DFT results

With PBEsol, we obtain for an As dopant on an O site (As_O) (2-fold site) in magnesium metavanadate in C2/m (on 1 of 36 sublattice sites) (remark: doubtful: this method may have relaxed the cell to another structure than the given one) a cell parameter a of 9.990 Å, a c lattice constant of 7.007 Å, an average distance from the dopant site to its nearest neighbor of 2.280 Å and a per-atom volume change ΔV/V_0 of 1.484 %.
Calculations on the (1 1 0) face of Ti2TaFe intermetallic in P4/mmm (6.3 Å thick film) with r2SCAN yield an average distance from each atom to its closest neighbor of 2.537 Å, a distance between the top and bottom atomic planes of the slab of 4.229 Å and a minimum atomic pair distance r_min of 2.384 Å.
Calculations on a neutral Se antisite on the Mo site (Se_Mo) (next to 6 S) in Mo2V2S5Se3 in Pm (supercell of 24 atoms) with r2SCAN+D3(BJ) yield a near-Fermi-level density of states (DOS, window half-width ≈ 0.4 eV) of 0.442 states/eV per atom.
With PBEsol+DMFT, we obtain for the (110) surface of VRhNiZn in P4mm (3.8 Å film) a largest lasting magnetic moment of any d shell in the paramagnetic regime of 0.732 μB, a largest equal-time local magnetic moment of any d shell of 2.028 μB and a quasiparticle mass enhancement of 1.550.
Calculations on the (1 1 0) face of SrCa2Au intermetallic in P4mm (5.3 Å thick film) with r2SCAN yield a surface energy γ of 0.5 J m⁻².
With r2SCAN, we obtain for the neutral Y vacancy (V_Y) (14-fold site) in Y5Ga2Sn intermetallic in Fmmm (supercell of 32 atoms) a mean outward displacement of first-shell atoms from the defect site of -0.029 Å and a max. displacement of host atoms of 0.166 Å.
Calculations on a Si dopant on a C site (Si_C) in HfZr2CN2 in I4/mmm (on 1 of 5 sublattice sites) with MACE-MPA-0 (machine-learned potential) yield a ΔE_sub of 3.5 eV.
Calculations on RuPtNiAl3 intermetallic in P4mm with r2SCAN+rVV10 yield a near-Fermi-level density of states (DOS, window half-width ≈ 0.2 eV) of 0.272 states/eV per atom.
Calculations on a neutral S vacancy (site 4 of 6) in a sheet of TiSnS3Se (36-atom cell) with r2SCAN (remark: doubtful) yield an E_vac − E_CBM of 5.4 eV.
With PET-OMat-S (machine-learned potential), we obtain for a neutral Sc antisite on the Zr site (Sc_Zr) in ScZrRuAg intermetallic in P4mm (32-atom supercell, referenced to the pure elements) a formation enthalpy of -0.4 eV.
With HSE06, we obtain for SrYO in C2/m a computed band gap E_g of 0.0 eV.
Calculations on the (1 1 0) face of FeIr2Ni8 intermetallic in C2/m (6.8 Å thick film) with r2SCAN yield a computed band gap E_g of 0.0 eV.
Calculations on V2Pd5 intermetallic in C2/c with PBEsol yield a lowest optical phonon frequency at Γ (imaginary shown as negative) of 84.76 cm^-1.
With v2-sregTM, we obtain for the (0 1 0) face of cobalt nickel arsenide (CoNiAs) in Pnma (3.5 Å thick film) a computed band gap E_g of 0.0 eV.
With r2SCAN, we obtain for LaFe intermetallic in P63/mmc a near-Fermi-level density of states (DOS, window half-width ≈ 0.4 eV) of 0.875 states/eV per atom, a spin polarisation of the electronic states near the Fermi level of -11.06 % and a largest single-site spin moment (m_max) of 1.589 μB.
With r2SCAN+D3(BJ), we obtain for a sheet of Bi3Sb3S2Te7 in P1 (1 layer) (remark: doubtful) an E_vac − E_CBM of 4.1 eV.
Calculations on a Te dopant on an As site (Te_As) (site 3 of 4) in ZnGa4As4S in R3m (on 1 of 16 sublattice sites) with r2SCAN+D3(BJ)-ATM yield a computed max. energy gap near E_F of 0.913 eV and a computed energy gap between occupied and unoccupied states of 0.000 eV.
Calculations on the neutral Sn self-interstitial (Sn_i) in lead titanium tin oxide (PbTi2SnO6) in Amm2 (30-atom supercell, referenced to the pure elements) with r2SCAN (remark: doubtful: it includes the strain energy of another functional's geometry) yield a formation enthalpy of 6.0 eV.
Calculations on UGeO4 in I41/a with PBEsol+U yield a largest single-site spin moment (m_max) of 2.038 μB.
Calculations on BaSrCd2Cr4O16 in P-4m2 with r2SCAN+rVV10 (remark: doubtful) yield a m_h* (harmonic average over directions) of 2.190 mₑ.
Calculations on the (1 0 0) face of lanthanum bismuth telluride (La3Bi2Te) in Immm (9.2 Å thick film) with HSE06 yield a WF of 3.1 eV.
Calculations on tantalum disilicide in P3212 with optB86b-vdW yield a near-Fermi-level density of states (DOS, window half-width ≈ 0.4 eV) of 0.300 states/eV per atom.
With HISS+SOC, we obtain for Na5BrI4 in I4/mmm a computed lowest direct bandgap of 4.697 eV.
With HSE06, we obtain for the (0 1 0) face of rubidium silver niobium sulfide (Rb2AgNbS4) in Fddd (6.8 Å thick film) an ionization potential (IP) of 5.4 eV.